β-Si3N4(0001) with 6.0 NH2/nm² and 6.0 NH/nm², band of the wag of NH2 bonded to Si (mixed with the Si-N stretch of NH2 bonded to Hf and Si; one mode per cell) at the reacting site after the step N-H* + N-Hf(NH2)3* → (N)2Hf(NH2)2* + NH3 (earlier: HfCl4 binds at N-H and loses Cl as HCl, then NH3 replaces the grafted group's Cl with NH2, releasing HCl (three times)), simulation cell of 1.5 nm²; GGA-PBEsol (remark: such values missed their lab check in r2SCAN+rVV10; the product may have lower forms); harmonic wavenumber: 745 cm-1